Calculated properties

CsSc(HPO4)2 in P2_1/c was studied in DFT-r2SCAN, where its shear modulus equals 28.6 GPa, its Young's modulus equals 71.3 GPa, its Poisson ratio equals 0.24, its density equals 3.39 g/cm³, its hydrostatic bulk modulus equals 45.9 GPa and its universal anisotropy index equals 0.54.